According to r²SCAN, WMo2C3 (P-6m2) has an electronic density of states near the Fermi level (within about 0.4 eV) of 0.195 states/eV per atom.